Calculated properties

Calculations on a substrate-free HfO2 film with a thickness of 2 cation layers, cut parallel to the (010) plane of the polar Pca21 crystal (top and bottom surfaces each losing 2 O per 26 Å² cell and gaining 2 F per O lost, polar direction c) with HSE06 on r2SCAN+rVV10 geometries (remark: not checked against measurements; the film left that phase as it relaxed, and what it became depends on the search) yield an area-normalized excess energy ΔE/2A (average of both faces, relative to the crystal and free HF and H2O at 0 K) of -1.460 J/m², an energy with respect to the bulk monoclinic (P21/c) phase and isolated HF and H2O molecules at 0 K of -1127.3 meV per cation, an energy of the exchange reaction between the bare film and HF, evolving H2O, per O replaced by 2 F (negative if exothermic) of -2.673 eV and a size of the vacuum-level shift from one face to the other of 0.00 eV.